DFT results

NaRa₃PdO₆ in R3̄c / r2SCAN / magnitude of the Pd spin magnetic moment with spin-orbit coupling 0.24 μ_B / net μ_spin (SOC) 0.95 μB per formula unit
RhPdPt₆ in P4/mmm / r2SCAN / magnitude of the Rh spin magnetic moment with spin-orbit coupling 0.82 μ_B / magnitude of the Pd spin magnetic moment with spin-orbit coupling 0.17 μ_B / magnitude of the Pt spin magnetic moment with spin-orbit coupling 0.26 μ_B / net μ_spin (SOC) 2.44 μB per formula unit